Computed values

formula; case; theory; remark; result
amorphous Al2O3 with 7.2 OH per nm² after the reaction O-H* + Ru(EtCp)(NC4H4) → O-Ru(EtCp)* + pyrrole; reaction Ru(EtCp)* + H2 → RuH(EtCp)* + H* (with that H on an atom that held the fragment), 10 Pa gas pressure, 1.11 nm² cell; transition-state theory on r2SCAN+rVV10; "not checked against measurements; one patch of a glass that a learned potential made; the precursor's own reaction is doubtful; the product can fall back, so it assumes a further step that takes 1 s; the reference surface relaxed to a lower form; the slab has a lower form"; "log10 of the net rate per site in s⁻¹, ignoring competing reactions (150 °C) -20.2; log10 of the net rate per site in s⁻¹, ignoring competing reactions (250 °C) -18.3; log10 of the net rate per site in s⁻¹, ignoring competing reactions (350 °C) -17.1; log10 of the net rate per site in s⁻¹, ignoring competing reactions (450 °C) -16.2"
amorphous Si2N2O with 1.7 NH2, 3.4 OH and 3.4 NH per nm²; tetrakis(tert-butoxo)hafnium adsorbed, 1.18 nm² cell; transition-state theory on r2SCAN+rVV10; "not checked against measurements; a lower, reacted state exists; crowded by its periodic images; one patch of a glass that a learned potential made; the slab has a lower form"; "Arrhenius activation energy of molecular desorption (250 °C) 1.23 eV; log10 of the prefactor of molecular desorption in s⁻¹ (250 °C) 22.6; log10 of the rate constant of molecular desorption in s⁻¹ (150 °C) 7.9; log10 of the rate constant of molecular desorption in s⁻¹ (250 °C) 10.7; log10 of the rate constant of molecular desorption in s⁻¹ (350 °C) 12.6"
disordered RuO2 adlayer on Ru(0001) with surface OH coverage of 3.8 per nm² (model of native RuOx on Ru); reaction O-H* + MoO2Br2 → O-MoOBr2(OH)*, 10 Pa gas pressure, 1.57 nm² cell; transition-state theory on r2SCAN+rVV10; "this method missed its lab check on sticking probabilities; a structure isn't fully relaxed; includes a change of the surface's moments; one patch of a glass that a learned potential made; other bonds change too; the adsorbed molecule has a nearly broken bond; with estimated vibrations"; "log10 of the prefactor of the reaction from the adsorbed state in s⁻¹ (250 °C) 13.6; log10 of the rate constant of the reaction from the adsorbed state in s⁻¹ (250 °C) 1.6"
bare cubic TaN(100), distorted; reaction Ru(EtCp)(NC4H4) → Ru(EtCp)* + NC4H4* (Ru(EtCp)(NC4H4) = (ethylcyclopentadienyl)(pyrrolyl)ruthenium), 10 Pa gas pressure, 1.54 nm² cell; transition-state theory on optB88-vdW//r2SCAN+rVV10; "r2SCAN+rVV10 missed its lab check on sticking probabilities; a higher saddle may lie on the way; a structure isn't fully relaxed; its electronic state is in doubt; the adsorbed molecule has a nearly broken bond; the ideal slab's distortion is peculiar to this cell; the product can fall back, so it assumes a further step that takes 1 s"; "log10 of the net rate per site in s⁻¹, ignoring competing reactions (150 °C) 3.9; log10 of the net rate per site in s⁻¹, ignoring competing reactions (250 °C) 3.3; log10 of the net rate per site in s⁻¹, ignoring competing reactions (350 °C) 2.8; log10 of the net rate per site in s⁻¹, ignoring competing reactions (450 °C) 2.4"
pristine Ru(0001); "reaction C7H15F3NSi* → CH2* + C6H13F3NSi* at a full inhibitor layer of (dimethylamino)dimethyl(3,3,3-trifluoropropyl)silane (bound by SiMe2(C2H4CF3)(NMe2) → SiC7H15NF3* + ½ H2; 1.9 per nm²), in-plane cell area 1.57 nm²"; RPBE//r2SCAN+rVV10; r2SCAN+rVV10 missed its lab check on layers' densities and losses; activation barrier 0.44 eV
pristine W(110); "MoCl5 adsorbed on a full inhibitor layer of FC6H4NH2 (bound by FC6H4NH2 → C6H5NF* + ½ H2; 2.7 per nm²), in-plane cell area 1.48 nm²"; rev-vdW-DF2//r2SCAN+rVV10; "not checked against measurements; it binds more strongly between the inhibitors; the adsorbed precursor is ionized, so this holds only at about one per cell"; molecular adsorption energy (negative if bound) -1.41 eV
bare Cu(111); dichlorodimethylsilane adsorbed, 0.88 nm² cell, gas at 10 Pa; transition-state theory on optB88-vdW//r2SCAN+rVV10; not checked against measurements; log10 of the equilibrium fractional coverage by the intact molecule, ignoring reactions (250 °C) -7.6
β-Si3N4(0001) with 6.0 OH and 6.0 NH per nm², carrying the product of O-H* + Mo(PhEt)2 → O-Mo(PhEt)(PhEt·H)*; reaction Mo(PhEt)(PhEt·H)* + H2 → Mo(PhEt·H)(H2)* + PhEt (with the co-reactant's H-H bond parted), 10 Pa gas pressure, 1.50 nm² cell; transition-state theory on ωB97M-V//r2SCAN+rVV10; "not checked against measurements; a lower path may exist; from a constrained structure, not a true saddle; the adsorbed product is no minimum; the products lie above the transition state; the reference surface relaxed to a lower form; the slab has a lower form; the surface rearranged as it relaxed; with estimated vibrations"; "log10 of the net rate per site in s⁻¹, ignoring competing reactions (150 °C) -9.6; log10 of the net rate per site in s⁻¹, ignoring competing reactions (250 °C) -7.2; log10 of the net rate per site in s⁻¹, ignoring competing reactions (350 °C) -5.5; log10 of the net rate per site in s⁻¹, ignoring competing reactions (450 °C) -4.3"